Calculated properties

At the DFT-PBEsol level, O8 Si3 Ti1 (P-4) shows a theoretical electronic band gap of 4.43 eV.